Calculated properties

* hydroxylated m-ZrO2(001), OH_br density = 7.5 nm⁻² (br = bridging), reaction O-H* + ZrCp(NMe2)3 → O-Zr(C5H5)(NMe2)2* + HNMe2 (first ligand exchange), 1.07 nm² surface cell: RPBE//r2SCAN+rVV10 (remark: r2SCAN+rVV10 missed its lab check on barriers; includes a rearrangement after desorption) overall energy barrier including desorption (largest rise from any state to a later one) 2.31 eV
* In-Ga-Zn oxide (amorphous, 1:3:2 metal atomic ratio), Ga atom (bonded to 4 O; 2.53 Å from the defect) at an O vacancy (charge +2; the missing O was bonded to 1 In, 1 Ga and 1 Zn; nearest metals In at 2.2 Å, Ga at 2.5 Å, Zn at 2.7 Å, Zn at 3.0 Å and Ga at 3.8 Å): HSE06 on r2SCAN geometries (remark: such values missed their lab check; a learned potential made the glass; includes a lasting rearrangement of the glass; the sign means little, as η is near 1) ⁷¹Ga quadrupolar coupling constant C_Q 19.9 MHz
* a-InGaZnO4 (low density, 5.24 g/cc), Zn atom (bonded to 3 O; to 4 O without the defect; 2.99 Å from the defect) at an O vacancy holding one H (charge -1; as H on metal; the missing O was bonded to 2 Ga and 1 Zn; nearest metals Ga at 1.7 Å, Ga at 1.8 Å, Zn at 3.1 Å, Zn at 3.3 Å and In at 3.4 Å): DFT-r2SCAN (remark: such values missed their lab check; a learned potential made the glass; metals trap two of the electrons, and in HSE06 such forms are almost never as stable as charge +1) C_Q(⁶⁷Zn) 55.5 MHz, η_Q 0.20
* the reaction SiOC(CH3)(CHC(CH3)(O))* → acac* + Si* on Ir(111), acac: acetylacetonate: harmonic transition-state theory on rev-vdW-DF2 (remark: this method missed its lab check on barriers) log10 k_f(200 °C) in s⁻¹ 6.6, log10 k_f(300 °C) in s⁻¹ 7.7, log10 k_f(400 °C) in s⁻¹ 8.5, log10 of the reverse rate constant in s⁻¹ at 300 °C, per site at unit coverages 9.8
* cubic scandium oxide [Ia-3, no. 206], point defect Cl_O, atoms exchanged with reservoirs of the pure elements: r2SCAN with HSE06 band edges (remark: not converged with the cell's size; not checked against measurements) formation energy for E_F in the middle of the band gap 3.33 eV, ground-state defect charge for E_F − E_V = E_g/2 1 e
* the gas-phase dissociation WF5(OiPr)⁻ → WF4(OiPr)⁻ + F: ωB97M-V//ωB97X-D3(BJ) (remark: not checked against measurements) energy change on dissociation at 0 K 5.63 eV
* ZnEt2 adsorbed on bare β-Si3N4(0001), molecularly adsorbed at 0.67 per nm²: ωB97M-V//r2SCAN+rVV10 (remark: not checked against measurements; the surface is metastable, as it has a lower form; at best metastable, as a reacted form is lower in r2SCAN+rVV10) binding energy to the surface (negative if bound) -0.67 eV
* Pca2₁ Hf0.5Zr0.5O2 with 6.25% Y on cation sites, compensated by vacancies on 1.56% of O sites, (001) film, -3% biaxial strain, one Hf15Zr15Y2O63 SQS: DFT-PBEsol (remark: not checked against measurements) unit-cell dimension a 5.096 Å, lattice constant b 4.898 Å, unit-cell dimension along the c axis 5.194 Å
* Au1 Li2 Tl1 [F-43m, no. 216], r2SCAN-optimized geometry: r2SCAN + Boltzmann transport with a constant mean free path (remark: not checked against measurements; the lattice has imaginary phonons at 295 K in one or more functionals) transverse orbital magnetoresistance ratio averaged over three axes for field times mean free path of 100 T nm 0.29 %, transverse orbital magnetoresistance ratio averaged over three axes for field times mean free path of 1000 T nm 15 %, orbital LMR at B × MFP = 100 T nm (mean of three axes) 0.20 %, orbital LMR at B × MFP = 1000 T nm (mean of three axes) 9.8 %
* SiH3SiH2 adsorbed on Cu(111): optB88-vdW//rev-vdW-DF2 (remark: the same calculation in rev-vdW-DF2 missed its lab check) E_form using SiH4 gas and H2 gas as references -0.59 eV
* reaction RhH(CO)3(g) + e⁻ → RhH(CO)2⁺(g) + CO(g) + 2e⁻: ωB97M-V//ωB97X-D3(BJ) (remark: not checked against measurements) thermochemical threshold E_th(0 K) 9.26 eV
* Si(NH2)3-NHBH2 cluster model of SiBN in the second intermediate state of silicon–nitrogen bond scission by HF2⁻ in water, 3 further explicit waters, etchant at 1 mol/L, associative path; at this point: adduct: ωB97M-V/SMD//B3LYP-D4 Si(central)–N(leaving) Wiberg index 0.59, partial charge on the central Si from IAO population analysis 1.74 e, IAO charge on the leaving N -0.92 e, Wiberg bond order of the new Si–F bond 0.32
* an O vacancy holding one H in amorphous In-Ga-Zn oxide (In:Ga:Zn = 2:1:1), mean over 5 sites with 3 In + 1 Zn around the site: DFT-HSE06 (remark: a learned potential made the glass; not checked against measurements; leaves out levels buried in the valence band; some of its traps are shallow in r2SCAN, and may ionise in a larger cell) E_d − E_C (filled KS defect level), q = -1 -0.53 eV
* reaction of the SiGe oxide model cluster Si(OH)3-OGe(OH)3 with HF and H3O⁺ in water that breaks the Si–O bond, explicit solvation by 3 extra waters, 1 molar etchant in preassociated form, associative channel: ωB97M-V/SMD//B3LYP-D4 (remark: this method missed its lab check) electronic energy ΔE of the prereaction complex referenced to the free reactants -61.6 kJ/mol, electronic energy change from the isolated reactants to the first TS (silicon–fluorine bond formation and hydrogen transfer) -30.8 kJ/mol, electronic energy of adduct IM1 with respect to the separated reactants -54.1 kJ/mol, electronic energy ΔE of the second TS (transfer of H) measured from the separated reactants -55.1 kJ/mol, electronic energy of the second intermediate (adduct) relative to the isolated reactants -67.1 kJ/mol, ΔE(TS3, Si–O cleavage) relative to isolated reactants -55.0 kJ/mol
* reactant complex of the gas-phase reaction Ru(dmbd)(CO)2 + Si(OH)(NH2)3 → RuH(OSi(NH2)3)(dmbd)(CO)2, singlet; second reactant: a molecular model of a silanol on nitride; surface modeled: silicon nitride; dmbd: 2,3-dimethylbutadiene: PBE0-D3(BJ)//ωB97X-D3(BJ) (remark: not checked against measurements) enthalpy change from the free reactants at 298 K -114.1 kJ/mol
* CH2CCH2 adsorbate on Mo(111): r2SCAN+rVV10//rev-vdW-DF2 (remark: the same calculation in rev-vdW-DF2 missed its lab check) ΔE_ads (negative for stable adsorption) -2.91 eV, E_form using CH4 gas and H2 gas as references 2.29 eV
* a shorted capacitor of wurtzite Al0.67Sc0.33N (0001) between Rh(111) electrodes, 8 cation planes thick, ordered alloy with zigzag chains of the rarer cation, fcc Rh strained to fit the film, abrupt single-domain model, planes counted from the interface that the polarization points away from: r2SCAN+rVV10 (remark: not checked against measurements) out-of-plane polar cation–anion displacement in cation layer 1 0.47 Å, out-of-plane polar cation–anion displacement in cation layer 2 0.50 Å, out-of-plane polar cation–anion displacement in cation layer 3 0.51 Å, out-of-plane polar cation–anion displacement in cation layer 4 0.51 Å, out-of-plane polar cation–anion displacement in cation layer 5 0.51 Å, out-of-plane polar cation–anion displacement in cation layer 6 0.50 Å
* amorphous SiO2 with 4.1 OH per nm², bis(ethylcyclopentadienyl)ruthenium adsorbed on a full inhibitor layer of butyl(dimethylamino)dimethylsilane (bound by SiMe2(nBu)(NMe2) + H* → SiC6H15* + C2H7N; 2.1 per nm²), 1.45 nm² cell: transition-state theory on r2SCAN+rVV10 (remark: not checked against measurements; one patch of a glass that a learned potential made; the slab has a lower form; with estimated vibrations) activation energy for molecular desorption from the Arrhenius equation at 250 °C 0.62 eV, log10 of the pre-exponential for desorption of the adsorbed molecule without reaction, in s⁻¹, at 250 °C 18.2, log10 of the first-order rate constant for molecular desorption in s⁻¹ at 150 °C 10.9, log10 of the first-order rate constant for molecular desorption in s⁻¹ at 250 °C 12.3
* elementary step *WCl5 + *AlH2 → *WCl4 + *AlH2Cl on the W(110) surface: harmonic transition-state theory on r2SCAN+rVV10//rev-vdW-DF2 (remark: the same calculation in rev-vdW-DF2 missed its lab check on barriers; the barrier may be far too high, as the path may not begin at the reactant's lowest pose; only an estimate, as no saddle converged) log10 of the site-normalized forward rate constant in s⁻¹ at unit coverages, 200 °C 6.4, log10 of the site-normalized forward rate constant in s⁻¹ at unit coverages, 300 °C 7.5, log10 of the site-normalized forward rate constant in s⁻¹ at unit coverages, 400 °C 8.3, log10 of the reverse rate constant in s⁻¹ at 300 °C, per site at unit coverages -1.2
* the reaction TaI5(g) + 13/4 SiH2Cl2(g) → TaSi2(s) + 5/4 SiI4(g) + 13/2 HCl(g): RPBE//rev-vdW-DF2 (remark: this method missed its lab check, putting depositions too far uphill) electronic energy of reaction 3.53 eV, reaction Gibbs energy at 200 °C with all gaseous species at partial pressures of 1 bar 1.49 eV, reaction Gibbs energy at 300 °C with all gaseous species at partial pressures of 1 bar 1.09 eV, reaction Gibbs energy at 400 °C with all gaseous species at partial pressures of 1 bar 0.69 eV
* monoclinic gallium oxide, point defect N_i, M_tot = 1 μ_B at q = +4, M_tot = 0 μ_B at q = +3: DFT-HSE06 (remark: the same atoms are lower as another defect) (4+/3+) CTL above the VBM 0.45 eV, (4+/3+) CTL below the CBM 3.76 eV
* a-Al2O3 with a surface OH coverage of 7.2 per nm², reaction SnCl4 → SnCl3* + Cl*, 1.11 nm² supercell: optB88-vdW//r2SCAN+rVV10 (remark: not checked against measurements; one patch of a glass that a learned potential made; other bonds change too; the slab has a lower form) adsorbed-product state energy with respect to the isolated reactants -1.10 eV
* an isolated pair of neutral C and Sc atoms, lowest electronic state found, spin-unrestricted: scalar-relativistic LDA (remark: unlike r2SCAN's) number of unpaired electrons (n_α − n_β) at r = 0.15 Å 3, number of unpaired electrons (n_α − n_β) at r = 0.25 Å 3
* In2O3 (amorphous), O atom (of a hydroxyl; neighbours In at 2.21 Å (which has 5 O), In at 2.22 Å (5 O), In at 2.28 Å (5 O); H at 0.972 Å; 0.97 Å from the defect) at an O vacancy holding two H (charge +2; as one H on metal and a hydroxyl; the missing O was bonded to 4 In; nearest metals In at 2.1 Å, In at 2.5 Å, In at 2.8 Å, In at 2.9 Å and In at 3.5 Å): LAK ΔSCF on r2SCAN geometries (remark: a learned potential made the glass; without the cell's charged background, about 0.2 eV higher per unit of positive charge) O 1s core-level binding energy shift relative to the O average in the defect-free film 2.79 eV